Computed values

With DFT-PBEsol, we obtain for a Pb(Sc) center in scandium carbide (Sc2C) (P-3m1, no. 164) (1 out of 18) a substitution energy of 1.61 eV.
Calculations on a Pt(Rh) center (11-fold site) in scandium rhodium phosphide (ScRh6P4) (P-6, no. 174) (1 out of 18) with optPBE-vdW (remark: doubtful: it includes the strain energy of another functional's geometry) yield a substitution energy of 0.55 eV.
With DFT (LDA), we obtain for a Te(S) center in cubic ZnS (1 out of 16) (remark: doubtful: it includes the strain energy of another functional's geometry) a substitution energy of 1.62 eV.
With r²SCAN+rVV10, we obtain for a Pt(In) center in wolframite InNbO4 (1 out of 8) a substitution energy of 4.83 eV.
With DFT-r2SCAN, we obtain for an Au(Ag) center (site 3 of 3) in Ca2Ag4ZnAl3 intermetallic (P-4m2, no. 115) (1 out of 16) a substitution energy of -1.19 eV.
With DFT-HSE06, we obtain for a Ga(In) center (site 2 of 3) in ordered In0.6Al0.4P0.2Sb0.8 (Cm, no. 8) (1 out of 9) (remark: doubtful: it includes the strain energy of another functional's geometry) a substitution energy of -0.09 eV.
Calculations on Bi substituting for Sb in Y4SiSb2 (I-42d) (1 in 8) with SCAN+rVV10 (remark: doubtful: it includes the strain energy of another functional's geometry) yield a substitution energy of 0.44 eV.
With DFT-HSE06, we obtain for P substituting for N in V3Ga2N (P4132) (1 in 4) (remark: doubtful: it includes the strain energy of another functional's geometry) a substitution energy of 1.18 eV.
Calculations on a Pb(Bi) center in HfZrBi intermetallic (Pnma, no. 62) (1 out of 8) with DFT-r2SCAN yield a substitution energy of 0.36 eV.
With r²SCAN+SOC, we obtain for an Al(Cu) center in 3R-CuCNS (1 out of 8) a substitution energy of 1.89 eV.
Calculations on an As(Se) center in Pb3S2Se (C2/c, no. 15) (1 out of 6) with SevenNet-l3i5 (machine-learned potential) yield a substitution energy of 1.05 eV.
With DFT-HSE06, we obtain for a Ti(Ta) center (site 2 of 4) in Ta7Mo intermetallic (P2/m, no. 10) (1 out of 28) a substitution energy of 0.16 eV.